compound & space group & system & theory & remark & calculated VBM–CBM gap [eV] \\
\hline
Zr3TaPt2Ge4 & Cm & - & DFT-HSE06 & - & 0.00 \\
α-manganese monosulfide & - & - & DFT-HSE06 & doubtful & 1.02 \\
Fe1 Ga1 Ir1(10-10) surface & P-62m & 16.4 Å film & optPBE-vdW & - & 0.00 \\
Ba1 Nb1 O6 Pb1 Ta1 & I4/mmm & - & LAK & - & 0.00 \\
Co1 Ru1 Si2 Ti2(100) surface & Pmn2$_1$ & 7.6 Å film & DFT-r2SCAN & - & 0.00 \\
C1 Ce1 P1 Ru2 & Cmcm & - & DFT-PBEsol & - & 0.00 \\
TiRh2Al3 & P4/mmm & (110) surface, 6.2 Å film & DFT-HSE06 & - & 0.00 \\
Ag2Cu3 & I4/mmm & - & MS0 & - & 0.00 \\
ScZr2Rh4Zn & R-3m & (11-20) surface, 11.2 Å film & DFT-r2SCAN & - & 0.00 \\
O4 Rh1 Sr1 & C2/c & - & DFT-r2SCAN & - & 0.29 \\
D019 Ti3In & P63/mmc & - & DFT-HSE06 & - & 0.00 \\
Co1 Pt5 & Cmmm & - & DFT-HSE06 & - & 0.00 \\
ordered In$_{0.2}$Al$_{0.8}$As$_{0.6}$Sb$_{0.4}$ & Imm2 & - & DFT-HSE06 & - & 1.61 \\
Zr2NiAsP & P63/mmc & (11-20) surface, 3.8 Å film & DFT-r2SCAN & - & 0.00 \\
NbCuAl & I4mm & (110) surface, 4.1 Å film & DFT-PBEsol & - & 0.00 \\
Cu1 S6 Sc5 Se2 & R3m & - & DFT-PBEsol & - & 0.92 \\
Ge3 Ti4 V1(101) surface & I4/mcm & 4.4 Å film & HSE12s & - & 0.00 \\
Ru4 Sc1 Sn6(001) surface & I-42m & 14.6 Å film & DFT-PBEsol & - & 0.00 \\
BaZn2InSn & P4/nmm & - & DFT-r2SCAN & - & 0.00 \\
As2 Ca1 Fe1 Ni1(100) surface & I-4m2 & 4.0 Å film & WC & not the ground state & 0.00 \\
La2 Pd2 Sn1 & - & (100)-cut slab, about 12 Å thick (on the ordered crystal's own axes) & DFT-HSE06 & - & 0.00 \\
Ac2 Mg1 O4 & I4/mmm & - & HISS & - & 4.51 \\
Au1 In1 Sc1 & - & (11-20)-cut slab, about 9 Å thick, with Ga for the outermost In & DFT-HSE06 & - & 0.00 \\
Ir4 Ru1(10-11) surface & R-3m & 4.7 Å film & DFT-HSE06 & - & 0.00 \\